Within the Bethe-Salpeter equation (on r²SCAN's bands, from HSE06's gap), ZnWO4 [P2/c] (gap: HSE06) is found to have a first bright exciton energy (based on the HSE06 gap) of 3.93 eV.